Computed values

Calculations on MgPtPdAl (space group F-43m) with EAM (force field) yield a volume per atom of 17.0 Å3/atom.